Computed values

According to r2SCAN, from the Fermi surface, Hf3TcCl2 (P4mm) has an average unscreened plasma frequency of 2.59 eV.
At the GGA-PBEsol level, ScTiB2Cl2 (P3m1) (wavelength: 633, thickness: 10) shows a minimum plasma energy over polarizations of 0.58 eV, an optical reflectance for 633 nm light of 34 %, a plasmonic figure of merit −ε′/ε″ at 633 nm of 0.00, a L* value of 68, a CIELAB a* of -3 and a colour coordinate b* of 2.
According to r²SCAN, LuIn2 (P6/mmm) has a formation energy with respect to competing phases of 58 meV per atom and an electronic DOS g(E_F) of 0.38 per eV per atom.
At the linear response in PBEsol level, LiSr2PdH6 (P4/mmm) shows an electron-phonon interaction constant λ of 0.46.
According to r2SCAN, for one domain at 0 K, K2TcH9 (P-62m) has an unsigned longitudinal piezoelectric modulus d in the c direction of 0.0 pC/N.
According to r²SCAN, SrAu2Si2 (I4/mmm) has a minimum over directions of the r2SCAN phonon-limited resistivity ρ at 300 K of 12.55 micro-ohm cm, a ρ_max/ρ_min over crystal directions in r2SCAN of 1.57, an electrical resistivity due to phonon scattering at 77 K, calculated with Ziman's formula and the r2SCAN functional of 2.99 micro-ohm cm, a temperature coefficient of the phonon-limited resistivity at 300 K in r2SCAN of 0.362 % per K, a Drude mean free time of electrons at 300 K from the r2SCAN functional of 9.1 fs and a Drude plasma frequency calculated with r2SCAN of 5.70 eV.
At the r²SCAN level, Ba2LaVO6 (Cmc21) shows a hydrostatic charge constant (d_h) of 6.2 pC/N, a lowest eigenvalue of the piezoelectric strain tensor d_3jk (field along polar axis 3) of 0.9 pC/N, a highest piezoelectric charge constant in shear of 2.8 pC/N and a maximum thickness-shear electromechanical coupling coefficient k² of 0.1 %.
At the phonons alone in r2SCAN, at 300 K level, LaRu2P2 (I4/mmm) shows an electronic mean free path ℓ at T = 300 K calculated with r²SCAN of 3.3 nm.